| formula | symmetry | theory | remark | result |
|---|---|---|---|---|
| W₃MoO₁₂ | I4mm | PBEsol | doubtful | effective mass of electrons 0.23 mₑ |
| KLiNb₂O₆ | R3 | WC | - | elastic tensor component C11 158.4 GPa; elastic tensor component C12 18.27 GPa; elastic tensor component C13 35.48 GPa; elastic tensor component C33 194.9 GPa; elastic tensor component C44 -26.78 GPa |
| InB₅N₅P | P3m1 | LDA | - | cell volume per atom 10.3 A^3/atom |
| Sn₇Si₅ | P3m1 | LAK | - | N(E) within ~0.4 eV of E_F 0.077 states/eV per atom |